| compound | symmetry | theory | result |
|---|---|---|---|
| Eu2IrH6 | Fm-3m | DFT (r2SCAN) | theoretical band gap with SOC 0.00 eV |
| Ce3Sn5 | Cmcm | DFT (r2SCAN) | nearest-neighbour Sn–Sn distance 3.06 angstrom; distance between the nearest cerium and tin atoms 3.16 angstrom |
| CoSb3(PO4)6 | P1 | r2SCAN+U | depth of the other spin channel's band edge below the valence band maximum 0.06 eV; opposite-spin conduction band edge above the CBM 1.67 eV |
| KNaMnCl4 | P21/m | r2SCAN+U+rVV10 | net magnetization 0.00 Bohr magnetons per atom |